Calculated properties

r2SCAN+rVV10 gives the (100) surface of Ba5Fe4S11 (space group Pmn21) (ending in S over Ba and BaS) an outward displacement of the outermost S atoms relative to the slab centre of 0.38 Å.

r²SCAN gives the (10-1) surface of V4As3 (space group C2/m) (ending in As over V and VAs) an outward displacement of the outermost As atoms relative to the slab centre of 0.10 Å.

r²SCAN predicts that a (010)-oriented Cs<sub>2</sub>KRh(CN)<sub>6</sub> surface (space group P2<sub>1</sub>/c, #14) (N-terminated, with CN and C beneath) has an outward displacement of the outermost N atoms relative to the slab centre of -0.16 Å.

r2SCAN+rVV10 gives a (001)-oriented Ca<sub>2</sub>SbF surface (space group Cmce, #64) (Sb-terminated, with Ca beneath) an outward displacement of the outermost Sb atoms relative to the slab centre of -0.03 Å.